First-principles data

BAl2As3 [I-4m2] | PBE+D3(BJ) | calculated direct gap E_g,dir: 0.884 eV
C [Fd-3m], +0.8% biaxial strain in the (001) plane | LCBOP (force field) | E_strain: 2.578 meV atom⁻¹ | half-trace of the in-plane stress tensor (compression negative): 8.938 GPa